Computed values

At the r²SCAN level, La3Sn4 (Cmcm) shows an average partial charge on lanthanum by Bader partitioning of 1.39 e and an average partial charge on tin by Bader partitioning of -1.04 e.
At the r²SCAN level, Ba2Zn6Si3 (P-62m) shows a formation energy from the elements of -0.29 eV/atom.
At the r²SCAN+U level, RbLaPuCl6 (P-31c) shows a Pu spin moment magnitude (with SOC) of 5.25 μB and a total spin magnetization with SOC of 5.86 μB per formula unit.
According to r²SCAN+U, La$_{2}$NiScO$_{6}$ (P2$_{1}$/c, No. 14) has an average partial charge on lanthanum by Bader partitioning of 2.14 e, an average partial charge on nickel by Bader partitioning of 1.47 e, an average partial charge on scandium by Bader partitioning of 2.04 e and an average partial charge on oxygen by Bader partitioning of -1.30 e.
According to r²SCAN, GeRuS (Pmn2$_{1}$, No. 31) has an electron DOS effective mass of 2.8 m_e, a conduction band effective density of states N$_{c}$ at 300 K of 1.2e+20 cm^-3, an energy difference between the first and second conduction bands of 0.04 eV, a hole effective mass m$_{h}$* of 1.4 m_e, a DOS effective mass m*$_{DOS}$ (holes) of 2.5 m_e and a N$_{V}$ (300 K) of 9.9e+19 cm^-3.
At the r²SCAN level, Ti$_{5}$Si$_{3}$C (P6$_{3}$/mcm, No. 193) shows a Ti 3d contribution to N(E$_{F}$) in states per eV per Ti atom of 0.86, a Si 3p contribution to N(E$_{F}$) in states per eV per Si atom of 0.11 and a C 2p contribution to N(E$_{F}$) in states per eV per C atom of 0.18.
According to r²SCAN, MgHf$_{5}$N$_{6}$ (C2/m, No. 12) has an interband part of Im ε(ω) at a photon energy of 3 eV of 1.3 and an interband part of Im ε(ω) at a photon energy of 5 eV of 3.6.
At the r²SCAN level, ordered Sr$_{0.4}$Ca$_{0.6}$ (Ibam, No. 72) shows a Drude plasma frequency of 2.08 eV, an rms electron group velocity at E$_{F}$ of 3.47 ×10⁵ m/s, a figure of merit ρ$_{0λ}$ of 43.2 ×10⁻¹⁶ Ω m², a minimum plasma energy ħω_p of 1.88 eV, an ω$_{p}$,max of 2.36 eV and a resistivity × MFP along the best axis of 35.3 ×10⁻¹⁶ Ω m².